Computed values

[r2SCAN] Ca2N (space group Fd-3m): calculated energy band gap = 0.00 eV